DFT results

At the HSE06@PBE level, Al6As2PSb3 in Cm shows a calculated band gap of 1.09 eV.
According to DFT-PBE, Au substituting for Ge in a sheet of GeBiSbTe4 (1 in 4) (remark: doubtful) has a vacuum work function of 4.99 eV.
According to DFT (r2SCAN), the (001) surface of GeSiO4 in P2_1/c (thickness t = 9.4 Å) (remark: doubtful: it includes the strain energy of another functional's geometry) has a surface formation energy of 1.78 J/m².
At the PBE+D3(BJ) level, a 2D sheet of Sn3ZnO4 in Pmm2 (2L) shows a cleavage energy of 0.45 J/m².
According to DFT-PBE, Ti2AlGaO6 in R3 (remark: doubtful: it includes the strain energy of another functional's geometry) has an energy relative to the composition-weighted average of TiAlO3 and TiGaO3 in their R3c forms of 4.220 meV atom⁻¹.
At the HSE06@PBE level, a 2D sheet of WSeTe in P6_3mc (1-layer-thick film) shows a calculated band gap of 1.94 eV.
At the revTPSS level, a 2D sheet of W2MoTe2S2Se2 (remark: doubtful) shows a conduction-band effective mass of 0.53 m_e.
At the DFT-PBEsol level, a V_Ge^{0} center (next to 3 Ge and 1 Si) in Ge2SiC in P3m1 (supercell size: 32 atoms, reference: pure elements) (remark: doubtful) shows an E_f of -1.48 eV.